{"formula": "IrSnTe", "sg": "P2_1/c", "case": "using the IrSnSe cell parameters", "xc": "HSE12", "calculated smallest direct gap [eV]": 1.317}
{"formula": "Tl3IBr2", "sg": "Immm", "xc": "LDA (VWN)", "calculated smallest direct gap [eV]": 1.861}
{"formula": "CsSrCO3F", "sg": "P-6m2", "case": "+0.75% isotropic strain within the (11-20) plane", "xc": "r²SCAN", "calculated smallest direct gap [eV]": 4.861}
{"formula": "GaN", "sg": "P42/mnm", "xc": "r²SCAN", "calculated smallest direct gap [eV]": 2.310, "measured": "GaN (wurtzite, P63mc): band gap 3.5 eV (300 K)"}